Computed values

1. a-In-Ga-O (cation ratio In:Ga = 3:1), In atom (bonded to 6 O; 3.74 Å from the defect) at interstitial H (charge +1; as a hydroxyl; nearest metals Ga at 2.2 Å, In at 2.6 Å, In at 3.0 Å, Ga at 3.1 Å and In at 3.2 Å): DFT (r2SCAN) (remark: such values missed their lab check, which had only other elements; a learned potential made the glass) ¹¹⁵In C_Q 211 MHz, EFG asymmetry parameter η 0.51
2. amorphous In-Ga-Zn oxide (In:Ga:Zn = 2:1:1), In atom (bonded to 5 O; 3.00 Å from the defect) at an O vacancy (charge 0; the missing O was bonded to 1 In and 2 Ga; nearest metals Ga at 1.1 Å, Ga at 1.7 Å, In at 2.6 Å, In at 3.0 Å and Zn at 3.3 Å): LAK on r2SCAN geometries (remark: such values missed their lab check, which had only other elements; a learned potential made the glass) ¹¹⁵In C_Q -187 MHz
3. amorphous In-Zn oxide (In:Zn = 5:1), In atom (with a share of the trapped electrons; neighbours O at 2.07, 2.15, 2.23 and 2.28 Å; nearest metal In at 2.83 Å; 3.31 Å from the defect) at interstitial H (charge -1; as a hydroxyl; nearest metals In at 2.6 Å, In at 3.0 Å, In at 3.0 Å, In at 3.3 Å and In at 3.3 Å): LAK on r2SCAN geometries (remark: such values missed their lab check, which had only other elements; a learned potential made the glass; the structure isn't a minimum in HSE06; it may ionize in a larger cell; metals trap two of the electrons, and in HSE06 such forms are almost never as stable as charge +1; includes a lasting rearrangement of the glass; the sign means little, as η is near 1) ¹¹⁵In C_Q -304 MHz, EFG asymmetry parameter η 0.91
4. amorphous In-Ga-Zn oxide (In:Ga:Zn = 3:1:1), In atom (bonded to 5 O and 1 H; to 6 O without the defect; 1.92 Å from the defect) at an O vacancy holding one H (charge -1; as H on metal; the missing O was bonded to 2 In and 2 Zn; nearest metals Zn at 1.9 Å, In at 2.2 Å, In at 2.3 Å, Zn at 2.3 Å and Zn at 3.0 Å): LAK on r2SCAN geometries (remark: such values missed their lab check, which had only other elements; a learned potential made the glass; it may ionize in a larger cell; metals trap two of the electrons, and in HSE06 such forms are almost never as stable as charge +1; the sign means little, as η is near 1) ¹¹⁵In C_Q -133 MHz